DFT results

compound; space group; functional; remark; energy of mixing from SrTiO3 and MgTiO3 in the Pm-3m structure [meV/atom]
cubic SrMgTi2O6; #225; DFT-PBEsol; doubtful: the cell and its end members may not have kept one structure; 6.536